Simulation summary

TPSS run on PtMnS₂ [C2/m, #12] (remark: doubtful: it includes the strain energy of another functional's geometry) finished: energy of formation = -0.32 eV per atom
DFT-PBE run on AlFeDy₃S₇ [P6₃, #173] finished: energy of formation = -1.85 eV per atom